1. Mg4In3Ga in P4/mmm, (110) surface, 11.3 Å film: DFT-PBEsol surface formation energy 0.7 J m-2
2. TiV2 in P63/mmc, (10-10) surface, 13.0 Å film: DFT-PBEsol surface formation energy 2.2 J m-2
3. Sc3Rh2Al in P4/mmm, (101) surface, t_film = 12.3 Å: DFT-PBEsol surface formation energy 2.0 J m-2
4. Cs2UO4 in I4/mmm, (100) surface, t_film = 4.4 Å: MACE-MPA-0 (machine-learned potential) surface formation energy 0.5 J m-2
5. Ta in Im-3m, (001) surface, 4.9 Å film: EAM (force field) surface formation energy 2.3 J m-2 [expt.: Ta (bcc, Im-3m): mean surface energy 2.8 J/m²]
6. Ti8In in I4/mmm, (100) surface, t_film = 4.4 Å: DFT-HSE06 (remark: doubtful: it includes the strain energy of another functional's geometry) surface formation energy 2.2 J m-2
7. Ga5PAs4 in I-4m2, (100) surface, t_film = 7.9 Å: DFT-PBEsol surface formation energy 0.7 J m-2
8. VCu2 in P6/mmm, (10-10) surface, t_film = 7.2 Å: DFT-HSE06 (remark: doubtful: it includes the strain energy of another functional's geometry) surface formation energy 2.3 J m-2
9. Rh2O3(II), (010) surface, t_film = 5.2 Å: vdW-DF2 (remark: doubtful: it includes the strain energy of another functional's geometry) surface formation energy 1.6 J m-2
10. CsCl-type NpAs in Pm-3m, (110) surface, 9.7 Å film: MS-PBEl (remark: doubtful: it includes the strain energy of another functional's geometry) surface formation energy 0.9 J m-2
11. LiCaSn in P-6m2, (11-20) surface, t_film = 7.3 Å: DFT-PBEsol surface formation energy 0.8 J m-2
12. ScNbGe in I4/mmm, (001) surface, t_film = 7.4 Å: DFT-PBEsol surface formation energy 1.1 J m-2
13. HfTi2C2N in I4mm, (110) surface, t_film = 8.8 Å: DFT (LDA) (remark: doubtful: it includes the strain energy of another functional's geometry) surface formation energy 1.7 J m-2
14. AgCrTe2 in R-3m, (10-10) surface, 4.5 Å film: WC (remark: doubtful: it includes the strain energy of another functional's geometry) surface formation energy 0.5 J m-2
15. Ba2MoO4 in I4/mmm, (001) surface, t_film = 20.2 Å: DFT (LDA) (remark: doubtful: it includes the strain energy of another functional's geometry) surface formation energy 0.6 J m-2
16. SrScPd2Al in I-4m2, (100) surface, t_film = 6.4 Å: DFT-r2SCAN surface formation energy 1.1 J m-2
17. Sc4IrCu2In in R-3m, (11-20) surface, 7.0 Å film: DFT-r2SCAN surface formation energy 1.4 J m-2
18. PuSb in Fm-3m, (001) surface, 6.2 Å film: MACE-MPA-0 (machine-learned potential) surface formation energy 0.6 J m-2
19. TiPdZnAl in F-43m, (110) surface, 10.9 Å film: DFT-HSE06 (remark: doubtful: it includes the strain energy of another functional's geometry) surface formation energy 1.4 J m-2
20. Ti2WCu in P4/mmm, (110) surface, t_film = 6.7 Å: DFT-PBEsol surface formation energy 2.4 J m-2
21. Sc2ZrNiAu2Al3 in Amm2, (010) surface, t_film = 18.7 Å: optB86b-vdW (remark: doubtful: it includes the strain energy of another functional's geometry) surface formation energy 1.8 J m-2
22. RuRh4Al5 in P4/mmm, (101) surface, t_film = 5.8 Å: r2SCAN+SOC (remark: doubtful: it includes the strain energy of another functional's geometry) surface formation energy 2.8 J m-2
23. MgZr3Rh4 in R-3m, (11-20) surface, t_film = 11.4 Å: HSE03 (remark: doubtful: it includes the strain energy of another functional's geometry) surface formation energy 1.5 J m-2
24. BaGaSbF in P4/nmm, (101) surface, t_film = 8.3 Å: optB86b-vdW (remark: doubtful: it includes the strain energy of another functional's geometry) surface formation energy 0.5 J m-2
25. Ga2Al3N5 in I4/mmm, (001) surface, t_film = 10.3 Å: DFT-r2SCAN surface formation energy 1.6 J m-2
26. Nb4Au in C2/m, (001) surface, t_film = 5.4 Å: r2SCAN+rVV10 surface formation energy 2.4 J m-2
27. BaSnO3 in R-3, (11-20) surface, t_film = 5.7 Å: SevenNet-l3i5+D3(BJ) (machine-learned potential) surface formation energy 0.8 J m-2
28. Ga2Al2BAs5 in R3m, (11-20) surface, 7.8 Å film: WC (remark: doubtful: it includes the strain energy of another functional's geometry) surface formation energy 0.7 J m-2
29. NbCoAl in Pnma, (010) surface, 3.9 Å film: DFT-HSE06 (remark: doubtful: it includes the strain energy of another functional's geometry) surface formation energy 2.2 J m-2
30. BaZn3Ga in I4mm, (100) surface, 4.5 Å film: DFT-r2SCAN surface formation energy 0.8 J m-2
31. ZrTa5Ru6 in P2/m, (001) surface, 6.8 Å film: r2SCAN+SOC (remark: doubtful: it includes the strain energy of another functional's geometry) surface formation energy 2.4 J m-2
32. Ca2ZnO3 in Immm, (010) surface, t_film = 14.0 Å: rigid-ion Morse (force field) surface formation energy 0.7 J m-2